DFT results

Within LAK on r2SCAN geometries, a Zn atom (neighbours O at 1.95, 1.97, 2.08 and 2.11 Å; nearest metal Zn at 2.77 Å; 2.52 Å from the defect) at an O vacancy holding one H (charge 0; as H on metal; the missing O was bonded to 1 Ga and 3 Zn; nearest metals Zn at 1.5 Å, Ga at 2.0 Å, Zn at 2.5 Å, Ga at 3.1 Å and Zn at 3.1 Å) in amorphous In-Ga-Zn-O (In:Ga:Zn = 1:3:6) (remark: a learned potential made the glass; this form is never the stable one in HSE06) is found to have a net s spin on the atom (in its PAW sphere) of 0.002 electrons, a net p spin on the atom (in its PAW sphere) of 0.004 electrons and a net d spin on the atom (in its PAW sphere) of 0.004 electrons.
Within HSE06-D3(BJ)//r2SCAN+rVV10 with a ωB97M-V cluster correction, the etch step (*Ge)(*GeH)2GeF + HF(g) + HF(g) → (*GeH)2GeF2 + *GeH + HF(g) (HF breaking the Ge-Ge back bond, with a second HF as the proton's relay) on Ge(110), with one H on each top Ge atom (1.36 nm² cell) (remark: r2SCAN+rVV10 missed its lab check on barriers; the relay never takes the proton) is found to have an activation barrier (from the adsorbed state) of 2.04 eV, a transition-state energy (relative to the separated reactants) of 1.21 eV and a reverse barrier (from the adsorbed products) of 1.58 eV.
The Zn_{In}–Hf_{In} center in bixbyite indium oxide (charge 0, on the In site with 6 O at 2.13 to 2.23 Å and the In site with 6 O at 2.18 Å, atom: Zn with 6 O at 2.11 to 2.34 Å, part of the defect) was studied in PBEsol ΔSCF on r2SCAN geometries (remark: such values missed their lab check, which had only other elements), where its core-level Zn 2p binding-energy shift (relative to Zn on In's site at charge -1) equals 0.49 eV.
Within RPBE on r2SCAN geometries, migration of the Al interstitial in trimolybdenum silicide (#223) (remark: not checked against measurements; a lower path may be missing) is found to have a migration barrier (in all three dimensions) of 1.44 eV, a solution energy at the highest saddle (against bulk Al) of 6.97 eV and a migration barrier as a true interstitial, never resting on a host atom's site of 1.37 eV.
Within r2SCAN on HSE06 geometries, Sr on Hf's site next to a vacancy of O in HfZrO4 (Pc) (polar orthorhombic phase, Hf and Zr in alternate (001) planes, charge +1, spin 1/2, on the O site with 2 Hf and 1 Zr at a mean 2.11 Å, about C1 symmetry, nucleus: Hf with 8 O at 2.05 to 2.83 Å, 2.83 Å from the atom with the most spin) (remark: this charge is never the stable one) is found to have a net spin on the atom (in its Voronoi cell) of -0.007 electrons.
Within DD-PBE0 on r2SCAN geometries, atomic Sn incorporated interstitially in a-C:H ([H] = 36 at.%) (mean over the most stable site of each cell) (remark: not checked against measurements; the glass is a bond-switching model; charge or spin leaves the guest in some cells; inside a band) is found to have a transition level above valence band (+2/+1) of -0.45 eV.
Li substituting for Ir in amorphous Ir45Ta55 (mean of the per-site values) was studied in PBEsol on r2SCAN geometries (remark: not checked against measurements; a learned potential made the glass; only 1 site gave a value; sites were chosen for an easy hop of the host's atom), where its barrier to hop into a neighbouring Ir vacancy equals 1.08 eV.
ZnO:Br (P6₃mc) with [Br] = 5.9×10²⁰ cm⁻³ (1.39% of O sites) (periodically repeated neutral dopants, lattice constants fixed at the undoped r2SCAN values, no SOC) was studied in DFT-r2SCAN (remark: not checked against measurements), where its Fermi level above the conduction band edge equals 0.867 eV.
CoCl2* dissociation into CoCl* and Cl* on Si-terminated CoSi2(111) with 10.8 preadsorbed H atoms per nm² (1.12 nm² surface supercell) was studied in rev-vdW-DF2 (remark: this method puts whole depositions too far uphill), where its reaction energy (each species adsorbed separately) equals -0.42 eV.
the product complex of the gas-phase abstraction Al(CH3CH(CH3)O)(CH3)2 + O → Al(CH3CH(CH2)O)(CH3)2 + OH (total spin 1) was studied in r2SCAN-D4//ωB97X-D3(BJ) (remark: not checked against measurements), where its enthalpy at 298 K relative to the separated reactants equals -259.9 kJ/mol.
Within DFT-r2SCAN, the V_{Ga}–N_{O} center in β-gallium oxide (#12) (mean bond lengths 1.84 Å to the 4 O neighbours of the Ga site and 1.91 Å to the 3 Ga neighbours of the O site, net magnetization 1 μB at charge +3 and 0 μB at charge +2, metastable configuration of charge +2) (remark: one charge is never the lowest (negative U); the same atoms are lower as another defect; it has rearranged away from the named sites; such energies were too low in their lab check) is found to have a vertical emission energy if radiative (electron capture at charge +3) of 0.39 eV.
the gas-phase protolysis Ta(CH3)3Cl2 + HI → Ta(CH3)3ClI + HCl was studied in transition-state theory with Eckart tunneling on PW6B95-D3(BJ)//ωB97X-D3(BJ) (remark: the same calculation in ωB97M-V missed its lab check on rates), where its log10 of the rate constant in cm³ molecule⁻¹ s⁻¹ (100 °C, high-pressure limit) equals -22.3, its log10 of the rate constant in cm³ molecule⁻¹ s⁻¹ (200 °C, high-pressure limit) equals -20.4, its log10 of the rate constant in cm³ molecule⁻¹ s⁻¹ (300 °C, high-pressure limit) equals -19.1 and its log10 of the rate constant in cm³ molecule⁻¹ s⁻¹ (400 °C, high-pressure limit) equals -18.2.